WO3 [P-421m], interstitial Cu by HSE06 (remark: The perfect crystal gains by a distortion that a defect or a carrier set off in another calculation, so it is probably unstable at 0 K, and these numbers are for the undistorted form) → transition level above valence band (+3/+2) 0.19 eV, transition level below conduction band (+3/+2) 2.28 eV, transition level above valence band (+2/+1) 2.15 eV, transition level below conduction band (+2/+1) 0.33 eV, transition level above valence band (+1/0) 2.47 eV, transition level below conduction band (+1/0) 0.01 eV
Mg₂Cd₂TeSe₃ [C2], missing magnesium atom by DD-RSH-CAM (remark: further charges may be stable) → transition level above valence band (-1/-2) 1.54 eV, transition level below conduction band (-1/-2) 1.47 eV
AgAlSeS [Cc], fluorine at the sulfur position by HSE06 → transition level above valence band (+1/-1) 2.01 eV, transition level below conduction band (+1/-1) 0.67 eV
shandite Co₃InSnS₂, arsenic at the sulfur position by r2SCAN with HSE06 band edges → transition level above valence band (0/-1) 0.01 eV, transition level below conduction band (0/-1) 0.71 eV
B-niobium pentoxide [C2/c], tungsten at the niobium position by HSE06 (remark: further charges may be stable) → transition level above valence band (+1/0) 3.53 eV, transition level below conduction band (+1/0) 0.57 eV
Tl₂Pb(SeO₄)₂ [R3̄m], missing oxygen atom by DD-RSH-CAM (remark: further charges may be stable; The perfect crystal gains by a distortion that a defect or a carrier set off in another calculation, so it is probably unstable at 0 K, and these numbers are for the undistorted form) → transition level above valence band (+2/0) 1.54 eV, transition level below conduction band (+2/0) 4.49 eV
InAlO3 [P63/mmc], N on O's site, site 4f at 1/3 2/3 0.09 by HSE06 → transition level above valence band (+2/0) 1.09 eV, transition level below conduction band (+2/0) 2.96 eV, transition level above valence band (0/-1) 1.74 eV, transition level below conduction band (0/-1) 2.31 eV
YAP (yttrium orthoaluminate), zirconium at the yttrium position by HSE06 → transition level above valence band (+1/0) 5.47 eV, transition level below conduction band (+1/0) 1.96 eV, transition level above valence band (0/-1) 6.43 eV, transition level below conduction band (0/-1) 1.00 eV, transition level above valence band (-1/-2) 7.23 eV, transition level below conduction band (-1/-2) 0.20 eV